Within PBEsol, cubic perovskite BaMoO3 [Pm-3m] is found to have a volume of 12.9 Å³ per atom.